| crystal | case | theory | remark | isotropic ¹⁷O hyperfine coupling a [MHz] | axial ¹⁷O hyperfine coupling b (A∥ = a + 2b) [MHz] |
|---|---|---|---|---|---|
| monoclinic HfO$_{2}$ | ($\mathrm{Lu_{Hf}}$–$\mathrm{Lu_{Hf}}$) defect complex, charge -1, spin 1/2, about C1 symmetry, nucleus: O with 3 Hf at 2.05 to 2.15 Å, 2.68 Å from the atom with the most spin | r²SCAN on HSE06 geometries | this charge is never the stable one; in a test radical the isotropic part was over 25% off the all-electron value | -17.1 | -15.4 |